{"compound": "tetragonal YCo₂Sb₂", "space_group": "P4/nmm", "method": "DFT (r2SCAN)", "electron occupation of the 5p subshell per antimony atom": 3.6, "Sb 5p-band center vs. EF (occupied states) [eV]": -4.10}
{"compound": "trigonal LiGeSbF₆", "space_group": "P3", "method": "r2SCAN+rVV10", "electron occupation of the 4s subshell per germanium atom": 1.7, "barycentre of the filled part of the Ge 4s band referenced to the valence band edge Ev [eV]": -3.26, "electron occupation of the 4p subshell per germanium atom": 1.0, "barycentre of the filled part of the Ge 4p band referenced to the valence band edge Ev [eV]": -3.09, "electron occupation of the 5s subshell per antimony atom": 1.6, "barycentre of the filled part of the Sb 5s band referenced to the valence band edge Ev [eV]": -5.80}
{"compound": "SrMgAu2Al2", "space_group": "P-3m1", "method": "DFT (r2SCAN)", "electron occupation of the 5d subshell per gold atom": 9.7, "Au 5d-band center vs. EF (occupied states) [eV]": -5.41, "electron occupation of the 3p subshell per aluminum atom": 2.8, "Al 3p-band center vs. EF (occupied states) [eV]": -2.87}
{"compound": "tetragonal LaUCd₂Sb₂O₂", "space_group": "P4mm", "method": "DFT (r2SCAN)", "electron occupation of the 5f subshell per uranium atom": 3.1, "U 5f-band center vs. EF (occupied states) [eV]": -0.72, "electron occupation of the 4d subshell per cadmium atom": 10, "Cd 4d-band center vs. EF (occupied states) [eV]": -10.38, "electron occupation of the 5s subshell per antimony atom": 1.7, "Sb 5s-band center vs. EF (occupied states) [eV]": -10.27}
{"compound": "hexagonal GdCuPb", "space_group": "P6₃mc", "method": "DFT (r2SCAN)", "electron occupation of the 5d subshell per gadolinium atom": 2.2, "Gd 5d-band center vs. EF (occupied states) [eV]": -2.45, "electron occupation of the 4f subshell per gadolinium atom": 7.0, "Gd 4f-band center vs. EF (occupied states) [eV]": -5.83, "electron occupation of the 3d subshell per copper atom": 9.7, "Cu 3d-band center vs. EF (occupied states) [eV]": -3.25}
{"compound": "RbLiZn3O4", "space_group": "Cm", "method": "DFT (r2SCAN)", "electron occupation of the 4p subshell per rubidium atom": 5.9, "barycentre of the filled part of the Rb 4p band referenced to the valence band edge Ev [eV]": -9.90, "electron occupation of the 3d subshell per zinc atom": 9.9, "barycentre of the filled part of the Zn 3d band referenced to the valence band edge Ev [eV]": -4.72, "electron occupation of the 2p subshell per oxygen atom": 5.4, "barycentre of the filled part of the O 2p band referenced to the valence band edge Ev [eV]": -2.27}
{"compound": "tetragonal Ba₂IrPt₃Sb₄", "space_group": "P-4m2", "method": "DFT (r2SCAN)", "electron occupation of the 5p subshell per barium atom": 6.0, "Ba 5p-band center vs. EF (occupied states) [eV]": -13.56, "electron occupation of the 5d subshell per iridium atom": 8.4, "Ir 5d-band center vs. EF (occupied states) [eV]": -2.32, "electron occupation of the 5d subshell per platinum atom": 9.2, "Pt 5d-band center vs. EF (occupied states) [eV]": -3.57}
{"compound": "Hf4AuC2Sb", "space_group": "P-6m2", "method": "DFT (r2SCAN)", "electron occupation of the 5d subshell per hafnium atom": 3.0, "Hf 5d-band center vs. EF (occupied states) [eV]": -3.21, "electron occupation of the 5d subshell per gold atom": 9.5, "Au 5d-band center vs. EF (occupied states) [eV]": -4.88, "electron occupation of the 2p subshell per carbon atom": 3.3, "C 2p-band center vs. EF (occupied states) [eV]": -3.73}